{"compound": "Fe2Ta2TeSe5", "space_group": "Pm", "method": "HSE06+D3(BJ)", "remark": "not the ground state", "D(E) averaged from about 0.4 eV below to about 0.4 eV above EF [states/eV per atom]": 0.111, "spin polarisation of the electronic states near the Fermi level [%]": -27.59, "max. atomic spin moment ms [Bohr magnetons]": 3.146, "enthalpy of mixing ΔH_mix from the P21/m end members FeTaTe3 and FeTaSe3 [meV per atom]": -0.604}
{"compound": "SrZnHgAl2", "space_group": "Cmcm", "method": "LDA (VWN)", "D(E) averaged from about 0.4 eV below to about 0.4 eV above EF [states/eV per atom]": 0.375}
{"compound": "CrNiSe2", "space_group": "P-31m", "system": "on the lattice of TiCrSe2", "method": "PBEsol+SOC", "D(E) averaged from about 0.4 eV below to about 0.4 eV above EF [states/eV per atom]": 0.674, "max. atomic spin moment ms [Bohr magnetons]": 3.209, "highest atom-resolved orbital moment mL in absolute value [Bohr magnetons]": 0.029}
{"compound": "Co4SiGe", "space_group": "P4/mmm", "method": "WC", "D(E) averaged from about 0.4 eV below to about 0.4 eV above EF [states/eV per atom]": 1.530}